DFT results

formula & case & theory & remark & surface-modification-induced change in vacuum level relative to the electrostatic potential at the slab center [eV] \\
\hline
a rearranged form of bare monoclinic HfO2(001), after adsorbing 17.1 HF per nm² & 1.05 nm² cell & HSE06//r2SCAN+rVV10 & a rebuilt layer, which a real surface needn't reach & -1.08 \\
initially clean Si(100)-p(2×2) with buckled dimers after adsorption of 6.8 HF molecules per nm² & surface unit cell of 1.18 nm² & r2SCAN+rVV10 & a rebuilt layer, which a real surface needn't reach; this method missed its lab check on level shifts & 0.56 \\
rearranged surface-fluorinated wz-ZnO(101̄0) slab bearing F, with a further 2 F substituted for each of 1.5 O atoms per nm² & surface unit cell of 1.34 nm² & r2SCAN+rVV10 & a rebuilt layer, which a real surface needn't reach & 0.27 \\
initially bare β-Si₃N₄(101̄0) surface after substitution of 3 Cl for each of 1.5 N atoms per nm² & surface unit cell of 1.32 nm² & RPBE//r2SCAN+rVV10 & a rebuilt layer, which a real surface needn't reach & -0.03 \\
originally bare rutile-type TiO₂(110) slab with 0.9 O nm⁻² removed and 2 F added in place of each & surface unit cell of 1.15 nm² & RPBE//r2SCAN+rVV10 & a rebuilt layer, which a real surface needn't reach; sensitive to the slab's thickness & 0.30 \\
initially bare α-quartz SiO2(0001), closed by siloxane bridges, after adsorbing 2.8 HBr per nm² & 1.44 nm² cell & r2SCAN+rVV10 & a rebuilt layer, which a real surface needn't reach & -0.17 \\
MgO(100), initially unterminated, after 2.8 O/nm² were exchanged for 2 Br each & surface unit cell of 1.41 nm² & RPBE//r2SCAN+rVV10 & a rebuilt layer, which a real surface needn't reach & 2.28 \\
otherwise bare In₂O₃(111) slab in the bixbyite structure carrying 5.1 adsorbed HF per nm² & surface unit cell of 1.78 nm² & r2SCAN+rVV10 & a rebuilt layer, which a real surface needn't reach & 0.09 \\
initially bare rutile SnO₂(110) surface at HCl coverage of 3.1 nm⁻² & surface unit cell of 1.29 nm² & rev-vdW-DF2//r2SCAN+rVV10 & sensitive to the slab's thickness & 0.01 \\
rearranged clean β-Ga₂O₃(010) + 2.9 adsorbed HCl per nm² & surface unit cell of 1.37 nm² & RPBE//r2SCAN+rVV10 & - & 0.05 \\
AlN(101̄0) + 2.2 Cl/nm² (adsorbed on the bare surface) & surface unit cell of 0.93 nm² & r2SCAN+rVV10 & - & 0.58 \\
initially clean m-ZrO₂(1̄11) after O → 2 F exchange at 10.5 O sites per nm² & surface unit cell of 1.33 nm² & RPBE//r2SCAN+rVV10 & a rebuilt layer, which a real surface needn't reach & 1.93 \\
initially bare amorphous Al₂O₃ slab with 9.9 O/nm² removed and 2 F added in place of each & surface unit cell of 1.11 nm² & rev-vdW-DF2//r2SCAN+rVV10 & a rebuilt layer, which a real surface needn't reach; one patch of a glass that a learned potential made; the slab may be too thin & 1.69 \\
initially bare Si0.5Ge0.5(100), with buckled dimers (p(2×2)), after adsorbing 0.8 HCl per nm² & surface unit cell of 1.23 nm² & RPBE//r2SCAN+rVV10 & one random arrangement of the alloy; r2SCAN+rVV10 missed its lab check on level shifts & 0.12 \\